First-principles data

According to RPA, on RPBE's structures, NiAs-type PtSn(101̄0) in P6₃/mmc, No. 194 (sites: 1) has a H adsorption energy (RPA) of -0.10 eV, a RPA adsorption energy of CO of 0.01 eV and a RPA relative adsorption energy E_ad(H) − E_ad(CO) of -0.11 eV.
At the RPA, on RPBE's structures level, the (111) surface of Co2P in Fm-3m (sites: 1) shows a H adsorption energy (RPA) of 0.24 eV, a RPA adsorption energy of OH of 0.21 eV and a RPA relative adsorption energy E_ad(H) − E_ad(OH) of 0.04 eV.
According to RPA, on RPBE's structures, a (101̄1)-oriented surface of YPtAs (yttrium platinum arsenide) in P6̄m2, No. 187 (sites: 1) has a H adsorption energy (RPA) of -0.64 eV.
According to RPA, on RPBE's structures, Zr₂CO(100) in Fd3̄m, No. 227 (sites: 1) has a H adsorption energy (RPA) of -0.35 eV.
At the RPA, on RPBE's structures level, the (100) surface of rock-salt TiC in Fm-3m (sites: 1) shows a H adsorption energy (RPA) of -0.36 eV.
According to RPA, on RPBE's structures, a (0001)-oriented surface of Sc₂Ti₂Cu₂C₃ (scandium titanium copper carbide) in P3̄m1, No. 164 (sites: 1) has a H adsorption energy (RPA) of -0.08 eV.
According to RPA, on RPBE's structures, a (112)-oriented surface of Pd-Cu-Al compound Pd₂CuAl in I4/mmm, No. 139 (sites: 1) has a H adsorption energy (RPA) of -0.36 eV.
According to RPA, on RPBE's structures, CsCl-type RuSi(110) in Pm3̄m, No. 221 (sites: 2) has a H adsorption energy (RPA) of -0.12 eV, a RPA adsorption energy of CO of -1.19 eV and a RPA relative adsorption energy E_ad(H) − E_ad(CO) of 1.07 eV.
According to RPA, on RPBE's structures, a (001)-oriented surface of Li-Au compound LiAu₇ in I4/mmm, No. 139 (sites: 1) has a H adsorption energy (RPA) of 0.05 eV, an O adsorption energy (RPA) of 2.57 eV and an adsorption energy difference (H minus O) in the random phase approximation of -2.52 eV.
According to RPA, on RPBE's structures, a (001)-oriented surface of Li-Pd-Be compound Li₂Pd₃Be₂ in I4/mmm, No. 139 (sites: 2) has a H adsorption energy (RPA) of -0.30 eV, a RPA adsorption energy of CO of -0.13 eV and a RPA relative adsorption energy E_ad(H) − E_ad(CO) of -0.16 eV.
At the RPA, on RPBE's structures level, a (001)-oriented surface of BaPd₂P₂ (barium palladium phosphide) in P4/mmm, No. 123 shows a H adsorption energy (RPA) of 0.51 eV.
According to RPA, on RPBE's structures, ZrSiAs(001) in P4/nmm, No. 129 (sites: 1) has a H adsorption energy (RPA) of -0.29 eV, a RPA adsorption energy of OH of 0.14 eV and a RPA relative adsorption energy E_ad(H) − E_ad(OH) of -0.44 eV.